Within optB88-vdW//rev-vdW-DF2, the reaction CHNH2* → CHNH* + H* on Mo(111) (remark: not checked against measurements) is found to have a surface reaction energy ΔE, each adsorbate in its own cell of -0.58 eV.

the reaction SiClN(C(CH3)(NCH3))(CH3)* → SiN(C(CH3)(NCH3))(CH3)* + Cl* on Ru/Si-terminated CsCl-type RuSi(110) was studied in RPBE//rev-vdW-DF2 (remark: not checked against measurements), where its surface reaction energy ΔE, each adsorbate in its own cell equals 1.01 eV.

The reaction MoOCl4 → MoOCl3* + Cl* (opening one of the surface's Si-Si bonds) on dimerized Si(100)-(2×1) surface saturated with one H atom per dimer atom (surface cell area 1.18 nm²) was studied in rev-vdW-DF2//r2SCAN+rVV10 (remark: not checked against measurements; the path was followed in a higher electronic state), where its E(adsorbed products) − E(separated reactants) equals -1.12 eV.

the reaction (CH3)2NNH2* → CH3N(CH3)NH* + H* on N-terminated ε-TaN(10-11) was studied in optB88-vdW//rev-vdW-DF2 (remark: not checked against measurements), where its surface reaction energy ΔE, each adsorbate in its own cell equals -1.44 eV.